MgPdCuGe (F-43m, #216) by r²SCAN → bare intraband plasma frequency ħω_p 6.73 eV, lowest bulk plasmon energy 16.00 eV, solar-weighted absorptance of an optically thick sample 37 %, daylight transmittance of a 10 nm film 28 %, interband ε_2 averaged over 800–2500 nm 15
CaNi3Sn2 (P6_3/mmc, #194) by r²SCAN → principal EFG component V_zz at the Ca site -0.84 ×10²¹ V/m², calcium electric field gradient (EFG) asymmetry parameter 0.00, absolute value of the nuclear quadrupole coupling constant of calcium 0.831 MHz, maximum calcium nuclear quadrupole resonance (NQR) frequency 0.178 MHz, principal EFG component V_zz at the Sn site 4.23 ×10²¹ V/m², tin electric field gradient (EFG) asymmetry parameter 0.00
HfTiCu (P4/mmm, #123) by r²SCAN → reflectance at 450 nm 59 %, reflectance at 550 nm 60 %, reflectance at 633 nm 61 %, reflectance at 650 nm 60 %
Ti4GeAsN2 (P-6m2, #187) by r²SCAN → interband contribution to ε_2 at 3 eV 14, interband contribution to ε_2 at 5 eV 8.9
LaAu2InSi (P4/nmm, #129) by r²SCAN → shear modulus G 42.8 GPa, E-modulus 112 GPa, transverse contraction ratio 0.31, ρ_calc 10.4 g/cm^3, B 99.8 GPa, elastic anisotropy index Aᵁ 0.57
Cs2CoSe2 (Ibam, #72) by r²SCAN+rVV10 → second-order elastic constant C44 -0.1 GPa, second-order elastic constant C55 11.5 GPa, second-order elastic constant C66 2.4 GPa
SmGaSb2 (C222_1, #20) by r²SCAN+rVV10 → shortest Ga–Ga distance 2.53 Å, minimum gallium–antimony bond distance d_min 2.73 Å, shortest Sb–Sb distance 3.05 Å, minimum samarium–antimony bond distance d_min 3.22 Å
Pd8AlSb2 (Immm) by r²SCAN → Pd 4d PDOS per atom integrated over occupied states 9.4, E_F-referenced center of mass of the occupied Pd 4d partial DOS -3.14 eV, Al 3p PDOS per atom integrated over occupied states 2.0, E_F-referenced center of mass of the occupied Al 3p partial DOS -3.90 eV, Sb 5s PDOS per atom integrated over occupied states 1.5, E_F-referenced center of mass of the occupied Sb 5s partial DOS -10.47 eV